First-principles data

## RbCuTiN2 in P-4m2, +1.5% uniaxial strain along [100]
DFT-r2SCAN results
mean electron effective mass: 0.44 m_e

## monoclinic Hf$_{2}$Zr$_{5}$N$_{7}$ in C2/m, no. 12, ordered C2/m structure with 33% unlike-atom pairs
DFT-r2SCAN results
density: 9.078 g/cm³
mean distance to the nearest neighbour: 2.259 Å
lattice constant a: 10.71 Å
lattice constant b: 3.228 Å
lattice constant c: 9.690 Å
β of the conventional cell: 95.66 °